According to LAK, K₂Pd (P6/mmm) has a density of states within about 0.2 eV of the Fermi level of 0.361 states/eV per atom and a mean Fermi velocity of 6.458 10⁵ m/s.